{"compound": "V2FeGe", "space_group": "Ama2", "system": "(011) surface, ending in Fe over V2Ge and, on the other side, ending in VFeGe over V", "method": "DFT (r2SCAN)", "mean surface energy [J/m²]": 2.09, "mean tensile surface stress averaged over directions [N/m]": 1.5}
{"compound": "orthorhombic Sr₃Al₂N₄", "space_group": "Pnna", "system": "(101)-oriented surface, Sr-terminated, with Sr and N beneath", "method": "DFT (r2SCAN)", "surface energy [J/m2]": 1.16}
{"compound": "tetragonal Ba₂HfO₄", "space_group": "I4/mmm", "system": "Nb_Hf center", "method": "DD-RSH-CAM", "transition level above valence band (+1/0) [eV]": 4.36, "transition level below conduction band (+1/0) [eV]": 1.73, "transition level above valence band (0/-1) [eV]": 5.29, "transition level below conduction band (0/-1) [eV]": 0.80, "transition level above valence band (-1/-2) [eV]": 5.86, "transition level below conduction band (-1/-2) [eV]": 0.23}
{"compound": "monoclinic AlNbO4", "space_group": "C2/m", "system": "O migration by the vacancy mechanism, charge: -2, path: the easiest", "method": "r²SCAN on a learned potential's paths", "migration barrier [eV]": 0.84}
{"compound": "Aurivillius-phase SrBi2Ta2O9", "space_group": "Cmc21", "system": "neutral Bi vacancy, Bi-rich", "method": "DFT (r2SCAN)", "formation energy [eV]": 6.18}
{"compound": "orthorhombic ScInS₃", "space_group": "Cmc2₁", "system": "V_Sc center", "method": "r²SCAN+rVV10 with HSE06 band edges", "remark": "further charges may be stable", "zero phonon line (electron capture at charge -2) [eV]": 1.40, "relaxation energy (electron capture at charge -2) [eV]": 0.41, "mean phonon energy (electron capture at charge -2) [meV]": 31, "lower bound on the Huang Rhys factor (electron capture at charge -2)": 13.4, "classical barrier to nonradiative capture (electron capture at charge -2) [eV]": 0.59, "emission peak if radiative (electron capture at charge -2) [eV]": 0.99}
{"compound": "hexagonal monosodium phosphoramidate", "space_group": "P6₃", "system": "C_O center, in equilibrium with the phases into which the crystal would decompose", "method": "r²SCAN with HSE06 band edges", "formation energy with Fermi level in mid gap [eV]": 3.12}
{"compound": "D8m pentatungsten trisilicide", "system": "(100)-oriented surface, W-terminated, with Si beneath", "method": "DFT (r2SCAN)", "work function [eV]": 4.30}
{"compound": "pseudocubic Si₃P₄", "space_group": "P4̄3m", "system": "Pᵢ center", "method": "r²SCAN with HSE06 band edges", "remark": "further charges may be stable", "unpaired electrons (charge +3)": 0.00, "unpaired electrons (charge +2)": 1, "unpaired electrons (charge +1)": 0.00, "unpaired electrons (charge -1)": 0.00}
{"compound": "Sr3Si4P6", "space_group": "P21/m", "system": "(001) surface, ending in 2 P over Sr, from the bulk band edges", "method": "DFT (r2SCAN)", "electron affinity [eV]": 3.86}
{"compound": "α-zirconium", "space_group": "P6₃/mmc", "system": "isolated Se impurity", "method": "DFT (r2SCAN)", "remark": "it replaces Zr", "heat of solution from its element [eV]": -1.02, "heat of solution at saturation [eV]": 2.15, "change of volume [Å³ per solute atom]": -10.6, "strongest binding with a neighbouring vacancy [eV]": 0.56}
{"compound": "orthorhombic rubidium pentasulfide", "space_group": "P2₁2₁2₁", "system": "(001)-oriented surface, S-terminated, with RbS beneath, from the bulk band edges", "method": "hybrid DFT (HSE06)", "electron affinity [eV]": 2.43}
{"compound": "tetragonal BaSr₂GaO₄F", "space_group": "I4/mcm", "system": "(100)-oriented surface, Sr-terminated, with 2 O beneath", "method": "DFT (r2SCAN)", "outer atoms move out from slab middle (Sr) [Å]": -0.08}
{"compound": "cubic ZnIr₂S₄", "space_group": "Fd3̄m", "system": "(111)-oriented surface, terminated by half a layer of Ir, with Zn beneath", "method": "DFT (r2SCAN)", "surface energy [J/m2]": 1.18}
{"compound": "A-type yttrium oxide", "system": "V_O center, site 1a at 0 0 0, in the growth that favours it most", "method": "r²SCAN with HSE06 band edges", "remark": "further charges may be stable", "formation energy with Fermi level at valence band top (charge +2) [eV]": -8.30, "formation energy with Fermi level at valence band top (charge +1) [eV]": -3.53, "formation energy with Fermi level at valence band top (charge 0) [eV]": 0.24}
{"compound": "tetragonal CaCu₂O₄", "space_group": "I4₁/a", "system": "Hᵢ center, in equilibrium with the phases into which the crystal would decompose", "method": "r²SCAN with HSE06 band edges", "formation energy with Fermi level in mid gap [eV]": 0.42}
{"compound": "monoclinic La₃SbO₃", "space_group": "C2/m", "system": "Oᵢ center, in the growth that favours it most", "method": "r²SCAN with HSE06 band edges", "remark": "further charges may be stable", "formation energy with Fermi level in mid gap [eV]": -0.62}
{"compound": "trigonal Ba₂(BO₃)Br", "space_group": "P3̄m1", "system": "Brᵢ center, in the growth that favours it most", "method": "r²SCAN with HSE06 band edges", "remark": "further charges may be stable", "formation energy with Fermi level at valence band top (charge +1) [eV]": 1.83, "formation energy with Fermi level at valence band top (charge 0) [eV]": 1.07, "formation energy with Fermi level at valence band top (charge -1) [eV]": 1.92}
{"compound": "tetragonal HgBeSe₂", "space_group": "I4̄2d", "system": "V_Se center, in the growth that favours it most", "method": "r²SCAN with HSE06 band edges", "formation energy with Fermi level in mid gap [eV]": 1.39}
{"compound": "tetragonal Hf₂NbSi₂", "space_group": "P4/mbm", "system": "(110)-oriented surface, Si-terminated, with Hf₂Si₂ beneath", "method": "DFT (r2SCAN)", "work function [eV]": 4.66}
{"compound": "orthorhombic Sc(TeO₃)F", "space_group": "Pnna", "system": "F_O center, site 8e at 0.06 0.55 0.59", "method": "r²SCAN with HSE06 band edges", "transition level above valence band (+1/0) [eV]": 3.11, "transition level below conduction band (+1/0) [eV]": 1.48, "transition level above valence band (0/-1) [eV]": 3.26, "transition level below conduction band (0/-1) [eV]": 1.34}
{"compound": "sinoite (disilicon dinitride oxide)", "system": "(V_N + V_Si) complex", "method": "hybrid DFT (HSE06)", "remark": "v_N–v_Si(-1) can rearrange into a lower defect; v_N–v_Si can rearrange into a lower defect; v_N can rearrange into a lower defect; the host may rearrange around v_Si(-2); v_Si can rearrange into a lower defect", "binding energy (positive if they attract) (v_N(+1) + v_Si(-2) → v_N–v_Si(-1)) [eV]": 5.15}
{"compound": "monoclinic Mg₂Si₂As₃P", "space_group": "C2", "system": "O_P center", "method": "r²SCAN with HSE06 band edges", "zero phonon line (hole capture at charge 0) [eV]": 0.94, "relaxation energy (hole capture at charge 0) [eV]": 0.40, "mean phonon energy (hole capture at charge 0) [meV]": 26, "lower bound on the Huang Rhys factor (hole capture at charge 0)": 15.2, "classical barrier to nonradiative capture (hole capture at charge 0) [eV]": 0.18, "emission peak if radiative (hole capture at charge 0) [eV]": 0.54}
{"compound": "BaNb7O9", "space_group": "P4/mmm", "system": "dilute Sc solute", "method": "DFT (r2SCAN)", "remark": "it replaces Nb; with a chemical potential of -0.13 eV for the replaced atom", "heat of solution from its element [eV]": -2.17}
{"compound": "CuNiSbS3", "space_group": "P212121", "system": "Fe on Ni's site", "method": "r²SCAN with HSE06 band edges", "remark": "further charges may be stable", "unpaired electrons (charge +1)": 3, "unpaired electrons (charge 0)": 2}
{"compound": "In3GaO6", "space_group": "Ia-3", "system": "(332) surface, ending in 2 O (out of In4O8) over O, half a plane of In2O2, 2 Ga, In2O (out of In2O2) and O, from the bulk band edges", "method": "DFT (r2SCAN)", "electron affinity [eV]": 4.87}
{"compound": "SrSc2Se4", "space_group": "Pnma", "system": "(001) surface, ending in Se over Sr, from the bulk band edges", "method": "r²SCAN+rVV10", "ionization energy [eV]": 5.45}
{"compound": "alpha-alumina", "space_group": "R3̄c", "system": "(C_O + Cuᵢ) complex", "method": "PBE0", "remark": "C_O–Cu_i(+7) may not be converged; C_O–Cu_i(+5) can rearrange into a lower defect; C_O–Cu_i(+5) may not be converged; the host may rearrange around C_O–Cu_i(+5); the host may rearrange around C_O–Cu_i(+7); a level of C_O–Cu_i may be missing", "transition level above valence band (+7/+5) [eV]": 1.06}
{"compound": "W₁₋ₓFeₓ (x = 0.25)", "space_group": "Im3̄m", "system": "random-alloy phase", "method": "DFT (r2SCAN)", "mixing energy [meV/atom]": 152.8, "interaction parameter [eV per shared site]": 0.815, "net spin moment [μB/atom]": 0.61, "density [g/cm³]": 16.81, "volume above Vegard's law [%]": 1.4}
{"compound": "hexagonal MgZr₂C", "space_group": "P6₃/mmc", "system": "(0001)-oriented surface, Zr-terminated, with C beneath and, on the other side, Mg-terminated, with Zr beneath", "method": "DFT (r2SCAN)", "mean surface energy [J/m²]": 1.05, "mean tensile surface stress averaged over directions [N/m]": 0.7}
{"compound": "ZnGa4As4S", "space_group": "R3m", "system": "C on As's site, site 3a at 0 0 0.75, in the growth that favours it most", "method": "r²SCAN with HSE06 band edges", "formation energy with Fermi level in mid gap [eV]": 0.98}
{"compound": "Ca3GeN3", "space_group": "R-3", "system": "(10-11) surface, ending in Ca over N, from the bulk band edges", "method": "hybrid DFT (HSE06)", "ionization energy [eV]": 2.83}